| Formula | Space group | Case | measured | Theory | Remark | Result |
|---|---|---|---|---|---|---|
| GeSi3 | P-3m1 | - | - | HSE | - | computed min. direct gap 1.40 eV; computed band gap with SOC 0.48 eV |
| triclinic Ba8Ti4O15(O2) | P1 | - | - | r²SCAN | - | cell volume per atom 17 Å^3/atom |
| monoclinic mercury titanate | C2/c | - | - | r²SCAN | - | volumetric mass density 7.20 g/cm3; E_coh 4.83 eV/atom |
| triclinic Ba32Ga12O | P1 | - | - | r²SCAN+rVV10 | - | cell volume per atom 41 Å^3/atom |
| monoclinic LiSrLaTeO6 (011) | Pc | - | - | r²SCAN | - | specific surface energy 0.9 J m⁻² |
| tetragonal Ba4SrH4(CN2)3 | P4/mbm | - | - | HSEsol | - | formation enthalpy -0.8 eV/atom |
| orthorhombic Y3Zn4Si4 | Immm | - | - | r²SCAN | - | net magnetization 0.0 μ_B/atom |
| CdTi4(AsO4)6 | R-3 | - | - | an optimally tuned hybrid with spin-orbit coupling | - | computed E_gap 5.8 eV |
| orthorhombic Ba4Nd2Cu5TaO14 | Pmm2 | - | - | r²SCAN | 4f moments left out | max. atomic moment 0.49 μB; magnetic polarization J 0.00 T; energy by which FM order is favored over the best competing order -60 meV per magnetic atom |
| Hf2Ta4Rh5Ir2Sb7 | C2 | (001) surface | - | r²SCAN | - | specific surface energy 1.5 J m⁻² |
| hexagonal LiCa2Os3 | P6_3/mmc | - | - | r²SCAN | - | volumetric mass density 10.13 g/cm3; E_coh 4.97 eV/atom; N(EF) 0.356 per eV per atom |
| tetragonal Fe3CuAl4 | P4/mmm | - | - | r²SCAN | - | cell volume per atom 13 Å^3/atom |
| monoclinic RbSn2As2 | C2/m | - | - | r²SCAN+rVV10 | - | cell volume per atom 29 Å^3/atom |
| MgTe | Pnnm | - | MgTe (phase not stated): formation enthalpy = -209.3 kJ/mol (298.15 K) | r²SCAN | - | formation enthalpy -1.0 eV/atom |
| C40 tantalum digermanide (0001) | - | - | - | the study of adsorption in HSE06+D4 (starting from r²SCAN's structures) | - | H* adsorption energy ΔE_ads (hybrid DFT, HSE06+D4) -0.30 eV; Cl* adsorption energy ΔE_ads (hybrid DFT, HSE06+D4) -1.85 eV; E_ads(H) − E_ads(Cl) (HSE06+D4) 1.55 eV |
| Ba2SrFe2TiO8 | P4/mmm | - | - | r²SCAN+U | - | net magnetization 0.0 μ_B/atom |